[r2SCAN] double perovskite WCdSr2O6 [P2_1/c]: clamped-ion permittivity ε∞ computed with the r2SCAN functional = 4.34
[r2SCAN] SnHgAg2Se3S [P1]: clamped-ion permittivity ε∞ computed with the r2SCAN functional = 9.26